DFT results

formula	symmetry	system	method	remark	result
rhombohedral Sb₂Te₃	-	Re_Sb center, with the pure elements as reservoirs	rev-vdW-DF2 with HSE06 band edges	an unsure finite-size correction; not checked against measurements	defect formation energy at mid-gap 2.07 eV; favoured charge state with the Fermi energy at the middle of the band gap 0.00 e
GaAlSb₂	P-4m2	Mo_Al center, an ordered alloy, with the pure elements as reservoirs	rev-vdW-DF2 with HSE06 band edges	not checked against measurements	defect formation energy at mid-gap 3.29 eV; favoured charge state with the Fermi energy at the middle of the band gap 1 e
rock-salt PbSe	Fm-3m	Mg on Pb's site, with the pure elements as reservoirs	rev-vdW-DF2 with HSE06 band edges	not checked against measurements	defect formation energy at mid-gap -1.20 eV; favoured charge state with the Fermi energy at the middle of the band gap 0.00 e
ScAl₇N₈	Cm	Li_Sc center, an ordered alloy, with the pure elements as reservoirs	DFT-HSE06	a hybrid suits this metal reservoir poorly; not checked against measurements	defect formation energy at mid-gap 4.33 eV; favoured charge state with the Fermi energy at the middle of the band gap -2 e; formation energy at the VBM for charge state +3 4.81 eV; formation energy at the VBM for charge state +1 5.63 eV; formation energy at the VBM for charge state 0 6.38 eV; formation energy at the VBM for charge state -1 7.69 eV
zinc-blende GaSb	F-43m	Kᵢ center, with the pure elements as reservoirs	r2SCAN+rVV10 with HSE06 band edges	an unsure finite-size correction; a lower state may be missing; not checked against measurements	defect formation energy at mid-gap 1.16 eV; favoured charge state with the Fermi energy at the middle of the band gap 1 e
ferroelectric LiNbO3	R3c	Pd on Nb's site, with the pure elements as reservoirs	r2SCAN with HSE06 band edges	not checked against measurements	defect formation energy at mid-gap 9.65 eV; favoured charge state with the Fermi energy at the middle of the band gap -1 e
Aurivillius-phase SrBi₂Ta₂O₉	Cmc2₁	Ag_Bi center, with the pure elements as reservoirs	DFT-HSE06	not checked against measurements	defect formation energy at mid-gap 3.32 eV; favoured charge state with the Fermi energy at the middle of the band gap -2 e; formation energy at the VBM for charge state +3 1.35 eV; formation energy at the VBM for charge state +2 2.28 eV; formation energy at the VBM for charge state 0 4.25 eV; formation energy at the VBM for charge state -2 7.08 eV
cubic Sc₂O₃	Ia-3	Ce_Sc center, on the 8a site with 6 O neighbours at a mean 2.12 Å, with the pure elements as reservoirs	DFT-HSE06	a hybrid suits this metal reservoir poorly; not checked against measurements	defect formation energy at mid-gap 0.34 eV; favoured charge state with the Fermi energy at the middle of the band gap 1 e; formation energy at the VBM for charge state +1 -2.52 eV; formation energy at the VBM for charge state 0 0.82 eV